With ωB97M-V/SMD//B3LYP-D4 with 12 explicit outer waters, we obtain for [Ru(OH)4(H2O)2](aq) + C2H2O4 ⇌ [RuO(C2O4)(H2O)3](aq) + 2 H2O (ligand, in any protonation state: oxalate) (remark: not checked against measurements, and ωB97M-V/SMD's mean absolute error on binding constants is 2.5 log units) a log Keq at 25 °C of 8.3 and a standard Gibbs free energy change for the reaction at 25 °C of -47.2 kJ/mol. With B3LYP-D4/C-PCM, we obtain for the second transition state in the aqueous cleavage of the Si-C bond of SiF3-CH=CH2 (a cluster model of a low-k film, as made or after a plasma) by HF (3 further explicit waters, etchant at 1 mol/L, associative path; at this point: Si-C breaks and 2 H transfers) a r(Si–C_leaving) of 1.968 angstrom and an abs(ν_imag) of 553 cm^-1. Calculations on the gas-phase dissociation FeCp(SiH3)(CO)2⁻ → Fe(SiH3)(CO)2⁻ (rearranged) + Cp with ωB97M-V//ωB97X-D3(BJ) (remark: not checked against measurements; the double hybrid and the other functionals disagree; spin-contaminated) yield a fragmentation energy at 0 K of 2.79 eV. Calculations on gaseous Co((CH3)3CNH)(tmeda)Cl (tmeda: tetramethylethylenediamine) with ωB97X-D3(BJ) yield a net dipole moment of 6.97 D. Calculations on amorphous SiOₓ (x = 1.75) containing one interstitial Ni atom (in charge state +3, EF = (E_VBM + E_CBM)/2, averaged over the most favourable site per cell) with DD-PBE0 on r2SCAN geometries (remark: not checked against measurements; the glass is a bond-switching model; charge or spin leaves the guest in some cells; an electronic state is unsure) yield a solution energy relative to a free nickel atom of 4.09 eV. With LAK ΔSCF on r2SCAN geometries, we obtain for a Ga atom (neighbours O at 1.86, 1.87, 1.89 and 2.18 Å; H at 1.72 Å; nearest metal Ga at 2.87 Å; 1.72 Å from the defect) at an O vacancy holding one H (charge -1; as H on metal; the missing O was bonded to 2 Ga and 1 Zn; nearest metals Ga at 1.8 Å, Ga at 1.9 Å, Ga at 3.1 Å, Ga at 3.1 Å and Zn at 3.3 Å) in amorphous Ga-Zn-O with Ga:Zn = 2:1 (remark: not checked against measurements; a learned potential made the glass; metals trap two of the electrons; without the cell's charged background, about 0.2 eV higher per unit of positive charge) an EB(Ga 2p) − ⟨EB(Ga 2p, defect-free film)⟩ of 0.53 eV. Calculations on an ordered monolayer of the silanetriol C12H28O3Si (O-H* + R-Si(OH)3 → O-Si(OH)2R* + H2O, R = dodecyl) on m-ZrO2(-111) (hydroxylated, 4.5 bridging OH per nm²) (coverage 2.25 molecules nm⁻², 1 per surface cell) with BEEF-vdW on rev-vdW-DF2 geometries (remark: not checked against measurements; the silanes aren't cross-linked; protons moved, so the layer isn't quite the equation's product; includes a rearrangement of the surface) yield a grafting energy per molecule from the vapour onto the ungrafted surface (favourable when negative) of -1.86 eV. With r2SCAN+rVV10, we obtain for one Ne atom in amorphous SnO2 (at one cell's lowest site, centred 1.49 Å from the nearest atom of the undisturbed glass, closest contact Ne to O 2.38 Å) (remark: not checked against measurements; a learned potential made the glass; bonds of the glass change) a solution energy E_sol (gas-phase reference, negative = bound) of 0.54 eV and a zero-point vibrational energy (ZPVE) correction to the solution energy of 0.04 eV. Calculations on the aqueous cleavage of the Si-N bond of Si(OH)3-NHSiH3 (a cluster model of silicon nitride) by water (4 further explicit waters, in pure water, associative path) with LC-ωPBE-D3(BJ)/SMD//B3LYP-D4 (remark: this method missed its lab check) yield a Gibbs energy ΔG of the post-reactive complex relative to the reactants at infinite separation (25 °C) of -12.8 kJ/mol. With ωB97M-V/SMD//B3LYP-D4 with no outer waters, we obtain for [Sc(C3H2O4)2(H2O)2]− in water (octahedral, singlet, ligand bound by 4 carboxyl O; ligand, in any protonation state: malonate) an intrinsic atomic orbital (IAO) charge of the Sc atom of 1.38 e, a mean intrinsic atomic orbital charge per malonate ligand of -1.37 e, an average IAO charge per water ligand of 0.18 e and a partial charge on the most positive H atom from intrinsic atomic orbital analysis of 0.442 e. Calculations on diffusion of the interstitial O along the (211) twin boundary in C11b MoSi2 with DFT (PBEsol) (remark: not checked against measurements) yield an energy of the defect at the boundary minus that of the same defect in bulk MoSi2 of -1.87 eV. With ωB97X-D3(BJ), we obtain for the TaBr5···(CH3)2NNH2 reactant complex on the gas-phase protonolysis pathway to Ta(CH3N(CH3)NH)Br4 + HBr (total electron spin 0) a length of the Ta–Br bond that is cleaved in the reaction of 2.48 angstrom, a Mayer bond order of the Ta–Br bond broken in the reaction of 1.11, a length of the H–N bond that is cleaved in the reaction of 1.02 angstrom, a Mayer bond order of the H–N bond broken in the reaction of 0.95, a r(Ta–N) for the bond made in the reaction of 2.35 angstrom and a Mayer bond order of the Ta–N bond formed in the reaction of 0.43. With DD-PBE0 on HSE06 geometries, we obtain for Fe on Si's site in zinc-blende SiGe [F-43m] (an ordered alloy, charge -2, spin 2, about Td symmetry, nucleus: Ge with 4 Si at 2.40 Å, 8.21 Å from the atom with the most spin, mean of 24 alike) (remark: the isotropic part lacks core polarization) an isotropic component of the germanium-73 hyperfine tensor of 0.95 MHz and a b(⁷³Ge) (hyperfine tensor with A∥ = a + 2b) of -0.01 MHz. Calculations on Ag replacing Si in β-Si3N4 [P63/m] (charge +1, spin 2, about Cs symmetry, nucleus: Si with 4 N at 1.71 to 1.76 Å, 1.76 Å from the atom with the most spin, the lower in axial coupling's size of 2 such) with DD-PBE0 on HSE06 geometries (remark: the ground state is unsure) yield a Voronoi spin population of the atom of 0.004 electrons. With DD-r2SCAN, we obtain for C on Si's site next to C on Si's site in 3C-SiC [F-43m] (in its lowest form at each charge) (remark: not checked against measurements) a relaxation volume for q = +2, EF at the VBM of -14.6 Å^3, a relaxation volume at charge +2, Fermi level at the bottom of the conduction band of -15.2 Å^3, a lowest (most negative or least positive) strain derivative of the formation energy among defect orientations, (001) biaxial tension, charge state +2, Fermi level at the valence band maximum of 271 meV/%, a maximum dE_f/dε over defect orientations for biaxial tensile strain in the (001) plane, q = +2, EF at the VBM of 323 meV/%, a minimum ∂E_form/∂ε over orientations, uniaxial tension along [110] with lateral relaxation, charge state +2, Fermi level at Ev of 69 meV/% and a formation energy change per unit tensile strain under [110] uniaxial stress, highest value over orientations, q = +2, EF at the valence band maximum of 219 meV/%. Calculations on a short-circuited metal-insulator-metal stack (metal: Mo(110), insulator: wurtzite Al0.67Sc0.33N(0001)) (8 cation planes thick, ordered alloy with zigzag chains of the rarer cation, bcc Mo strained to fit the film, abrupt single-domain model, with 1/3 N removed and 1/3 O added for each outermost cation at its top interface, polarized away from the top interface) with HSE06 band edges on the r2SCAN+rVV10 line-up (remark: this method missed its lab check) yield an electron injection barrier at the electrode from which the polarization points away of 1.40 eV, a Φn (P pointing toward the interface) of 1.77 eV, a p-type Schottky barrier with polarisation pointing away from the interface of 2.88 eV and a Φp (P pointing toward the interface) of 2.51 eV. Calculations on an O atom (of a hydroxyl; neighbours Ga at 1.88 Å (which has 4 O), In at 2.18 Å (6 O); H at 0.969 Å; 0.97 Å from the defect) at interstitial H (charge +1; as a hydroxyl; nearest metals Ga at 2.4 Å, In at 2.6 Å, Zn at 2.7 Å, Ga at 2.9 Å and Zn at 3.4 Å) in amorphous InGaZnO4 of low density (5.24 g/cm³) with r2SCAN with a full core hole (remark: such values missed their lab check; a learned potential made the glass) yield a ΔE_onset (O K-edge XAS, relative to the same atom without the defect) of 2.32 eV and an O K-edge absorption centroid shift relative to the same atom without the defect of 0.94 eV. With rev-vdW-DF2, we obtain for the Si/Ti-terminated C54-TiSi2(131) surface with one top-plane Si atom replaced by Br (bromine atom shifts off its nominal site on relaxing, crystal axes a < b < c) a Br z-coordinate relative to the top atoms of the clean slab (positive towards vacuum) of 1.68 angstrom, a deviation of the bromine atom from the regular lattice position of 2.27 angstrom, a minimum Br–Ti interatomic distance of 2.55 angstrom, an atoms-in-molecules (AIM) charge of bromine of -0.62 e and a maximum atomic displacement d_max in the host of 0.13 angstrom. With hybrid DFT (HSE06), we obtain for Te replacing P adjacent to O replacing P in zinc-blende GaP (charge +1, spin 1/2, about C1 symmetry, nucleus: P with 4 Ga at 2.32 to 2.37 Å, 2.37 Å from the atom with the most spin) (remark: this charge is never the stable one; the isotropic part lacks core polarization) a weakest principal phosphorus-31 hyperfine coupling of 65.0 MHz, a ³¹P A-tensor principal component of second-largest magnitude of 68.3 MHz and a ³¹P HFC Azz (principal value of largest magnitude) of 110 MHz. Calculations on a Ga atom (bonded to 4 O at 1.80 to 1.90 Å) in amorphous multicomponent oxide with In, Ga and Zn cations in a mole ratio of 1:1:2 (pristine structure from quench run 7) with LAK on r2SCAN geometries (remark: such values missed their lab check; a learned potential made the glass; the sign means little, as η is near 1) yield a ⁷¹Ga NMR quadrupolar coupling parameter C_Q of 13.8 MHz. With B3LYP-D4/C-PCM, we obtain for the first intermediate in the aqueous cleavage of the Si-N bond of SiCl(OH)2-NHSiH3 (a cluster model of nitride with leftover Cl) by F⁻ (3 further explicit waters, etchant at 1 mol/L, associative path; at this point: adduct) a r(Si–N_leaving) of 1.714 angstrom, an interatomic distance between Si and F in the new bond of 1.704 angstrom and a bond angle between the newly attached and departing groups of 93 °. Calculations on the OH⁻/N(CH3)4⁺-driven aqueous cleavage of the Si-N bond in the SiO_xN_y model cluster Si(OSiH3)(NH2)2-NHSiH3 (with 3 extra waters treated explicitly, 1 mol L⁻¹ preassembled etchant, via an associative path other than the lowest path identified) with PBE0-D3(BJ)/SMD//B3LYP-D4 (remark: this method missed its lab check; ωB97M-V's Si-N barriers are far below those from measured etch rates) yield a free energy of activation ΔG_act (25 °C, max. rise from reactants or any prior minimum) of 52.5 kJ/mol. Calculations on extra O atom at an interstitial site near the amorphous ZrO2/amorphous Al2O3 interface (5.3 Å inward from interface 1 in amorphous ZrO2, bonded to 1 O + 2 Zr at q = +2 and to 3 Zr at q = -2) with hybrid DFT (HSE06) (remark: one site in one model; its depth differs with its charge) yield a M_tot (spin) for charge state -1 of 1 Bohr magnetons, a shortest bond distance from the O atom, to a neighbouring Zr, charge state -1 of 2.162 angstrom, an intrinsic atomic orbital charge, O atom, q = -1 of -0.62 e and a Hirshfeld spin on the main spin-bearing atom, O, q = -1 of 0.49 Bohr magnetons. Calculations on a Cl atom (in Cl5W; bonded to W; Cl-W 2.34 Å) of reacted WCl6 (split into Cl5W (on Hf and O) and Cl (on Hf)) on a-HfO2 functionalized with OH at 6.7 groups/nm² (θ = 0.84 nm⁻²) with r2SCAN ΔSCF on r2SCAN+rVV10 geometries (remark: not checked against measurements; one small patch, and a learned potential made the glass; other products may be lower) yield an initial-state contribution to the Cl 2p3/2 core-level shift relative to Cl bonded to W in gas-phase WCl6 of -1.61 eV. Calculations on Ga at an Ta site in a-Ta50N32O18 (averaged over the different sites) with PBEsol on r2SCAN geometries (remark: not checked against measurements; a learned potential made the glass) yield an E_sub (vs. bulk Ga and bulk Ta) of 1.24 eV. With harmonic transition-state theory on optB88-vdW//rev-vdW-DF2, we obtain for the reaction Ru(dmbd)* → Ru(CH3C(CH)C(CH2)CH3)* + H* on Al/Ru-terminated RuAl(110) (dmbd: 2,3-dimethylbutadiene) (remark: the same calculation in rev-vdW-DF2 missed its lab check on barriers; the barrier may be too low, as DFT didn't follow the whole path) a log10 of the forward rate constant in s⁻¹ at 200 °C of 5.0, a log10 of the forward rate constant in s⁻¹ at 300 °C of 6.3, a log10 of the forward rate constant in s⁻¹ at 400 °C of 7.3 and a log10(k_rev/s⁻¹) at 300 °C, per site at unit coverages of 6.3. Calculations on a H interstitial defect adjacent to Mg replacing Al in rhombohedral LaAlO3 [R-3c] (lowest-energy configuration for each charge state) with HSEsol (remark: rough, as the host's stress is far from linear; the supercell may bias an open shell's anisotropy; not checked against measurements) yield a dE_f/dε_∥ ((001) biaxial strain, tension positive, charge state +1, EF = E_VBM) of -292 meV/%, a minimum ∂E_form/∂ε over orientations, uniaxial tension along [100] with lateral relaxation, charge state +1, Fermi level at Ev of -79 meV/% and a formation energy change per unit tensile strain under [100] uniaxial stress, highest value over orientations, q = +1, EF at the valence band maximum of -9 meV/%. Calculations on Fe replacing Si in IrSi [Pnma] with PBEsol on r2SCAN geometries (remark: not checked against measurements) yield a heat of solution of iron (references: bulk Fe and bulk Si) of 2.80 eV. With CCSD(T)//ωB97X-D3(BJ), we obtain for the gas-phase dissociation GaMe(OtBu) → Ga(OtBu) + CH3 (remark: not checked against measurements) a bond dissociation energy at 0 K of 0.86 eV. With TASK, we obtain for an O vacancy near the SiO2/Si0.5Ge0.5(001) interface, with Si0.5Ge0.5 strained to Si (distance to interface 1 = 5.6 Å, in a-SiO2, Si coordination number 2) (remark: one site in one model; shallow levels aren't counted) a stable charge state q for EF anywhere in the Si0.5Ge0.5 band gap of 0.00 e. With RPBE on rescaled PBEsol geometries, we obtain for the close-packed ledges of alternating A and B character on the (0001) surface plane of Ti [P63/mmc] (unreconstructed monolayer-high steps modeled by a (0 1 -1 11) vicinal slab with 13.8 Å terraces, mean value for the two steps that alternate) (remark: the same calculation in r2SCAN+rVV10 missed its lab check) a step energy per repeat unit along the edge of 195 meV and an E_step per unit length of 65.8 meV/Å. Calculations on the reaction Rh(acac)(cod)* → Rh(cod)* + acac* on Rh(111) precovered with 11.4 Al per nm² (1.57 nm² cell, acac: acetylacetonate, cod: 1,5-cyclooctadiene) with harmonic transition-state theory on r2SCAN+rVV10//rev-vdW-DF2 (remark: the same calculation in rev-vdW-DF2 missed its lab check on clean surfaces' barriers; the layer has a lower arrangement that the search missed; the search may have missed a lower arrangement of the layer; the slab's lower magnetic state isn't used; may be too fast, as any rise to the separated fragments isn't counted) yield a log10 of the reactive sticking probability at 300 °C of 0.0.